DFT results

palladium(IV) fluoride (space group Fdd2) / r²SCAN / shear modulus 21.3 GPa / Young's modulus 54 GPa